Calculated properties

| crystal | symmetry | case | method | remark | result |
|---|---|---|---|---|---|
| Ni-substituted PtSi(011) (Si-terminated, one Si → Ni, site depth 3.1 Å) | - | b < a < c setting, Ni relaxes off-site | RPBE on rescaled rev-vdW-DF2 geometries | the same calculation in rev-vdW-DF2 missed its lab check on pure metals | substitutional formation energy referenced to ferromagnetic solid Ni and to solid Si 0.94 eV; E_seg (vs. equivalent site 5.1 Å deep, negative when this site is preferred) 0.03 eV |
| α-quartz SiO₂ | - | Ga_Si center, N↑ − N↓ equivalent to 2 μB at q = +1 and 1 μB at q = 0, higher-lying local minimum at q = 0 | HISS | such values missed their lab check | effective phonon frequency ħΩ for charge state +1 in the +1/0 configuration coordinate diagram 37 meV; Franck–Condon energy EFC in final charge state 0, from the ground-state geometry of initial charge state +1 1.65 eV; Huang–Rhys factor for lattice relaxation after the charge-state change +1 → 0, evaluated in charge state 0 30; effective phonon frequency ħΩ for charge state 0 in the +1/0 configuration coordinate diagram 48 meV; free-to-bound emission linewidth at 0 K (electron capture in charge state +1) 0.71 eV |
| gaseous RhI | - | name: rhodium monoiodide | B2GP-PLYP-D3(BJ)//ωB97X-D3(BJ) | not checked against measurements; spin-contaminated; probably a little low, as the bonds to iodine come out too short | electron affinity at the fixed neutral geometry 1.59 eV |
| the aqueous equilibrium [Mn(OH)3(H2O)3] ⇌ [Mn(OH)4(H2O)2]⁻ + H⁺ | - | - | PBE0-D3(BJ)/SMD//B3LYP-D4 with no outer waters and a literature proton hydration energy | the same calculation in ωB97M-V/SMD missed its lab check; the method's mean absolute error on like measurements is 4.1 log units; a structure keeps a stray imaginary mode | ionisation constant pKa at 25 °C 10.8 |
| gas-phase dissociative electron attachment e⁻ + SiH3(CH2tBu) → SiH2(CH2tBu)⁻ + H | - | - | CCSD(T)//ωB97X-D3(BJ) | not checked against measurements | 0 K thermochemical threshold energy 2.64 eV |
| In-Ga-Zn oxide (amorphous, 2:1:2 metal atomic ratio) | - | O atom (bonded to 2 In and 2 Zn at 1.91 to 2.24 Å), non-defective cell, melt-quench realization 2 | r2SCAN | such values missed their lab check; a learned potential made the glass | ¹⁷O quadrupolar coupling constant C_Q -2.72 MHz; ηQ 0.55 |
| rock-salt GaN doped with 4.17 at.% Y (cation basis) | - | zero stress, one Ga₄₆Y₂N₄₈ special quasirandom structure (SQS) | r2SCAN+rVV10 | this method missed its lab check | energy above the wurtzite phase 818.4 meV per formula unit |
| wurtzite-type AlN with magnesium substituted on 25% and tantalum on 12.5% of the cation sites | - | (0001) epitaxial film, -1% biaxial strain, alloy modeled by one Al₃₀Mg₁₂Ta₆N₄₈ SQS | PBEsol | the same calculation in r2SCAN+rVV10 missed its lab check | thickness-mode electromechanical coupling coefficient kt² 12.1 % |
| RuAl | No. 221 | suspended 1.47 nm diameter [100]-oriented nanowire, 38 atoms per unit cell, composition Al₁₉Ru₁₉ | RPBE on rescaled r2SCAN geometries | functionals differ widely on its moments; another spin state competes | largest atomic moment, m_max 0.30 μB; minimum atomic magnetic moment m_min (negative when opposite to the largest moment) 0.00 μB; net magnetic moment per 38-atom cell (sum of atomic moments) 1.57 μB |
| non-crystalline Si₃N₄ with areal densities of 4.3 F and 4.3 NH per square nanometre | - | reaction F* + MoCl5 → Cl* + MoFCl4, lateral cell area 1.16 nm², under 10 Pa of gas | transition-state theory on r2SCAN+rVV10 | this method missed its lab check on sticking probabilities; a lower path may exist; its edge-sharing tetrahedra may be unusually reactive; one patch of a glass that a learned potential made; the slab has a lower form; with estimated vibrations | log10 of the frequency factor for reaction of the adsorbed molecule in s⁻¹ at 250 °C 13.0; log10 of the forward rate constant from the adsorbed state (s⁻¹) at 250 °C -0.7 |
| gaseous RhCl(CO)2 | - | name: dicarbonylchlororhodium | binary-encounter-Bethe (BEB) theory on Hartree-Fock orbitals with an ωB97M-V threshold | not checked against measurements; Hartree-Fock's electronic state may differ from DFT's | maximum total electron-impact ionization cross section 12.9 Å²; electron energy at the ionization cross section maximum 86 eV |
| Pbcn-phase HfO₂ with Ti substituting 6.25% of the cations | - | zero stress, one Hf₃₀Ti₂O₆₄ special quasirandom structure (SQS) | r2SCAN | not checked against measurements | smallest pseudocubic lattice constant 4.885 Å; median of the three pseudocubic lattice parameters 5.199 Å; pseudocubic long-axis length 5.725 Å |
| In-Ga-Zn oxide (amorphous, 2:3:1 metal atomic ratio) | - | Zn atom (neighbours O at 2.01, 2.03, 2.06 and 2.07 Å; H at 1.92 Å; nearest metal In at 3.19 Å; 1.92 Å from the defect) at an O vacancy holding one H (charge 0; as H on metal; the missing O was bonded to 1 In, 1 Ga and 1 Zn; nearest metals In at 1.9 Å, Zn at 2.1 Å, Ga at 2.3 Å, In at 3.3 Å and In at 3.4 Å) | LAK on r2SCAN geometries | a learned potential made the glass; it may ionize in a larger cell; this form is never the stable one in HSE06 | site-projected s spin magnetisation (PAW sphere) 0.005 electrons; p-projected spin density integrated over the atomic PAW sphere 0.006 electrons; d-projected spin population within the atomic PAW sphere 0.009 electrons |
| rearranged form of bare C54-TiSi2(001), after adsorbing 7.7 Cl per nm² | - | periodic surface cell, 1.57 nm² in area | r2SCAN+rVV10 | a rebuilt layer, which a real surface needn't reach; from a provisional projection | mean Cl-Ti ICOHP (added Cl bonded to 1 Si and 1 Ti) -2.22 eV; mean Cl-Ti bond order ICOBI (added Cl bonded to 1 Si and 1 Ti) 0.40; mean Cl-Si ICOHP (added Cl bonded to 1 Si and 1 Ti) -3.71 eV; mean Cl-Si bond order ICOBI (added Cl bonded to 1 Si and 1 Ti) 0.49 |
| the reaction Al(N(CH3)2)3Cl* → Al(N(CH3)2)2Cl* + N(CH3)2* on Al-terminated Al3Ti(110) | - | - | harmonic transition-state theory on RPBE//rev-vdW-DF2 | - | log10 kf(200 °C) in s⁻¹ 9.0; log10 kf(300 °C) in s⁻¹ 9.8; log10 kf(400 °C) in s⁻¹ 10.3; log10(k_rev/s⁻¹) at 300 °C, per site at unit coverages -0.8 |
| a-InGaZnO₄ obtained at a quenching rate of 3 K ps⁻¹ | - | O atom (bonded to 1 Ga and 2 Zn; 2.41 Å from the defect) at an O vacancy holding one H (charge -1; as H on metal; the missing O was bonded to 2 In and 1 Ga; nearest metals Ga at 1.5 Å, In at 1.8 Å, In at 2.3 Å, Zn at 3.1 Å and Zn at 3.2 Å) | r2SCAN | not checked against measurements; a learned potential made the glass; it may ionize in a larger cell; metals trap two of the electrons, and in HSE06 such forms are almost never as stable as charge +1; without the cell's charged background, about 0.2 eV higher per unit of positive charge; with the core hole its sign may differ | initial-state O 1s core-level shift (CLS) from the mean O binding energy in the defect-free film -0.78 eV; initial-state contribution to the O 1s binding energy shift, referenced to the same atom with no defect present -0.30 eV |
| gaseous Ta(OEt)5⁻ | - | doublet, anion of: pentaethoxotantalum | ωB97X-D3(BJ) | the ion is at best metastable | shortest distance from the central tantalum atom to a ligand oxygen atom 1.961 Å; longest Ta–O distance from the central atom to a ligand 2.051 Å; smallest O–Ta–O bond angle 87 degrees; largest O–Ta–O bond angle 176 degrees |
| reaction Ta((CH3)3CN)(N(CH3)2)* → Ta(N(CH3)2)* + (CH3)3CN* on Al-terminated Al3Ta(110) | - | - | rev-vdW-DF2 | - | breaking Ta-N bond distance at the TS 3.40 Å; TS imaginary mode frequency with a frozen slab (absolute value) 55 cm⁻¹; Bader charge on the adsorbate in the transition state (net) -1.63 e; ZPE(TS) − ZPE(reactant state) -0.05 eV |
| Si(111) surface with each topmost Si atom bonded to one H atom | - | etch step (*Si)GeF3 + HF(g) → *SiH + GeF4(g) (HF breaking the last Ge-Si back bond), simulation box with 1.15 nm² in-plane area | r2SCAN+rVV10 | its k-points omit Γ, so the gap may be too wide | E_HOMO (slab, before reaction, vs. vacuum) -5.98 eV; E_LUMO − E_vac of the slab before reaction -4.55 eV; slab HOMO energy vs. vacuum after reaction, with any gas-phase product removed -5.05 eV |
| gas-phase reaction AsH2(NMe2) → AsH + HNMe2 | - | - | transition-state theory on PBE0-D3(BJ) | not checked against measurements; the products need a change of spin | log10 of the first-order rate coefficient at the high-pressure limit, in s⁻¹, at 200 °C -5.6; log10 of the first-order rate coefficient at the high-pressure limit, in s⁻¹, at 300 °C -2.3; log10 of the first-order rate coefficient at the high-pressure limit, in s⁻¹, at 400 °C 0.0 |
| the reaction CH3NH* → CH3N* + H* on Ni-terminated δ-Ni2Si(100) (axes b < a < c) | - | - | harmonic transition-state theory on rev-vdW-DF2 | this method missed its lab check on barriers | log10 kf(200 °C) in s⁻¹ -0.6; log10 kf(300 °C) in s⁻¹ 1.8; log10 kf(400 °C) in s⁻¹ 3.5; log10(k_rev/s⁻¹) at 300 °C, per site at unit coverages 4.7 |
| Al₂O₃ | No. 167 | corundum structure, uniaxial compression along [101̄0], all other stress components relaxed | PBEsol | - | σ_true (compression positive) at compressive strain ε = 12% 62.3 GPa; σ_true (compression positive) at compressive strain ε = 14% 76.0 GPa; σ_true (compression positive) at compressive strain ε = 16% 90.9 GPa; σ_true (compression positive) at compressive strain ε = 18% 107.1 GPa |
| anatase polymorph of TiO₂ with 2 Y and 1 Mo incorporated substitutionally at Ti sites for every 8 formula units | - | relaxed to zero stress, lowest-energy configuration sampled, SG P1, axes as in ideal anatase, a ≤ b | LDA | not checked against measurements; the anatase cell is partly reconstructed; includes local shifts around the defects | average a-axis polar displacement of titanium atoms 0.001 Å; mean Ti polar displacement ⟨ub⟩ 0.147 Å; average c-axis polar displacement of titanium atoms 0.013 Å |
| Nb₂N | No. 162 | Ruᵢ center | RPBE on r2SCAN geometries | not checked against measurements; a lower, disordered structure isn't counted | solution energy of Ru relative to bulk Ru 5.78 eV |